## a-InGaZnO (In:Ga:Zn = 3:2:1), defect-free
r2SCAN ΔSCF results
remark: such values missed their lab check; a learned potential made the glass
change in the mean binding-energy difference O 1s less Ga 2p (relative to crystalline β-Ga2O3, mean over 8 quenched samples): -0.36 eV
change in the mean binding-energy difference O 1s less Ga 2p (relative to crystalline β-Ga2O3, lowest of 8 quenched samples): -0.42 eV
change in the mean binding-energy difference O 1s less Ga 2p (relative to crystalline β-Ga2O3, highest of 8 quenched samples): -0.28 eV
scatter (1σ) of the change in the mean binding-energy difference O 1s less Ga 2p (over 8 quenched samples): 0.05 eV
change in the mean binding-energy difference O 1s less In 3d (relative to crystalline In2O3, mean over 8 quenched samples): 0.09 eV
change in the mean binding-energy difference O 1s less In 3d (relative to crystalline In2O3, lowest of 8 quenched samples): 0.01 eV